Computed values

binary-encounter-Bethe (BEB) theory on G0W0 levels//ωB97X-D3(BJ) run on gaseous MoO2Me, name: methyldioxomolybdenum (remark: not checked against measurements) finished: Maxwellian electron-impact ionization rate coefficient at T_e = 2 eV = 2.4e-16 m³/s, Maxwellian electron-impact ionization rate coefficient at T_e = 3 eV = 2e-15 m³/s, Maxwellian electron-impact ionization rate coefficient at T_e = 5 eV = 1.4e-14 m³/s, Maxwellian electron-impact ionization rate coefficient at T_e = 10 eV = 7.4e-14 m³/s
binary-encounter-Bethe (BEB) theory on Hartree-Fock orbitals with an ωB97M-V threshold run on gaseous LaCl2(OtBu), name: (tert-butoxo)dichlorolanthanum (remark: not checked against measurements) finished: Maxwellian electron-impact ionization rate coefficient at T_e = 2 eV = 4.1e-16 m³/s, Maxwellian electron-impact ionization rate coefficient at T_e = 3 eV = 3.9e-15 m³/s, Maxwellian electron-impact ionization rate coefficient at T_e = 5 eV = 2.8e-14 m³/s, Maxwellian electron-impact ionization rate coefficient at T_e = 10 eV = 1.5e-13 m³/s
binary-encounter-Bethe (BEB) theory on Hartree-Fock orbitals with an ωB97M-V threshold run on gaseous MgCp(vinyl), name: (cyclopentadienyl)(vinyl)magnesium (remark: not checked against measurements) finished: Maxwellian electron-impact ionization rate coefficient at T_e = 2 eV = 8.9e-16 m³/s, Maxwellian electron-impact ionization rate coefficient at T_e = 3 eV = 5.8e-15 m³/s, Maxwellian electron-impact ionization rate coefficient at T_e = 5 eV = 3.1e-14 m³/s, Maxwellian electron-impact ionization rate coefficient at T_e = 10 eV = 1.4e-13 m³/s
binary-encounter-Bethe (BEB) theory on G0W0 levels//ωB97X-D3(BJ) run on gaseous ZnH(OEt), name: ethoxohydridozinc (remark: not checked against measurements) finished: Maxwellian electron-impact ionization rate coefficient at T_e = 2 eV = 2.2e-16 m³/s, Maxwellian electron-impact ionization rate coefficient at T_e = 3 eV = 1.9e-15 m³/s, Maxwellian electron-impact ionization rate coefficient at T_e = 5 eV = 1.3e-14 m³/s, Maxwellian electron-impact ionization rate coefficient at T_e = 10 eV = 6.9e-14 m³/s
binary-encounter-Bethe (BEB) theory on G0W0 levels//ωB97X-D3(BJ) run on gaseous GaCl2Br, name: bromodichlorogallium (remark: not checked against measurements) finished: Maxwellian electron-impact ionization rate coefficient at T_e = 2 eV = 2.4e-16 m³/s, Maxwellian electron-impact ionization rate coefficient at T_e = 3 eV = 2.4e-15 m³/s, Maxwellian electron-impact ionization rate coefficient at T_e = 5 eV = 1.8e-14 m³/s, Maxwellian electron-impact ionization rate coefficient at T_e = 10 eV = 9.4e-14 m³/s
binary-encounter-Bethe (BEB) theory on Hartree-Fock orbitals with an ωB97M-V threshold run on gaseous Fe(chd)(CO)3, name: tricarbonyl(1,3-cyclohexadiene)iron (remark: not checked against measurements; its ionization threshold is unsure) finished: Maxwellian electron-impact ionization rate coefficient at T_e = 2 eV = 6.4e-16 m³/s, Maxwellian electron-impact ionization rate coefficient at T_e = 3 eV = 4.2e-15 m³/s, Maxwellian electron-impact ionization rate coefficient at T_e = 5 eV = 2.5e-14 m³/s, Maxwellian electron-impact ionization rate coefficient at T_e = 10 eV = 1.4e-13 m³/s
binary-encounter-Bethe (BEB) theory on G0W0 levels//ωB97X-D3(BJ) run on gaseous RuFCl, name: chlorofluororuthenium (remark: not checked against measurements) finished: Maxwellian electron-impact ionization rate coefficient at T_e = 2 eV = 1.9e-16 m³/s, Maxwellian electron-impact ionization rate coefficient at T_e = 3 eV = 1.8e-15 m³/s, Maxwellian electron-impact ionization rate coefficient at T_e = 5 eV = 1.2e-14 m³/s, Maxwellian electron-impact ionization rate coefficient at T_e = 10 eV = 6.6e-14 m³/s